{"formula": "rock-salt LiBr", "sg": "Fm-3m", "xc": "LDA", "directional harmonic mean hole mass ⟨1/m_h*⟩⁻¹ [mₑ]": 0.942}
{"formula": "rhombohedral MoSeTe", "sg": "R3m", "xc": "rVV10", "directional harmonic mean hole mass ⟨1/m_h*⟩⁻¹ [mₑ]": 1.079}